Simulation summary

1. orthorhombic HfTi$_{2}$Se(010) slab in Cmcm, d$_{slab}$ = 14.6 Å: r2SCAN surface formation energy 2.17 J/m2
2. monoclinic Co$_{4}$B$_{3}$ in C2/c: r2SCAN lattice parameter a 6.299 Å, unit-cell edge length b 4.932 Å, unit-cell parameter c 7.509 Å
3. orthorhombic Ti$_{4}$N$_{3}$ in Cmmm, tin incorporated on the titanium sublattice (5-fold site), 1 out of 16: PBEsol substitution energy 5.85 eV
4. monoclinic TlIn$_{4}$I$_{5}$ in C2/m, lead incorporated on the indium sublattice (site 2 of 2), 1 out of 12: HSE06 computed largest gap near E$_{F}$ 1.389 eV, computed HOMO-LUMO gap 0.000 eV
5. tetragonal HfMnPd$_{6}$ in P4/mmm, neutral palladium-on-manganese antisite defect, 32-site supercell, all Δμ = 0 relative to the elemental phases: TM (remark: doubtful: it includes the strain energy of another functional's geometry) defect formation energy 0.99 eV
6. Hf2Zr2N3 in P-1, C substituting for N (next to 2 Hf and 4 Zr), 1 in 12: HSE06 D(E) averaged from about 0.4 eV below to about 0.4 eV above E$_{F}$ 0.306 states/eV per atom
7. orthorhombic Fr$_{2}$CdSe$_{2}$ in Ibam, gallium incorporated on the cadmium sublattice, 1 out of 6: HSE06 computed largest gap near E$_{F}$ 1.996 eV, computed HOMO-LUMO gap 0.000 eV
8. rhombohedral ZnInPS(11$\bar{2}$0) slab in R3m, d$_{slab}$ = 16.0 Å: PBEsol E$_{vac}$ − E$_{VBM}$ 5.37 eV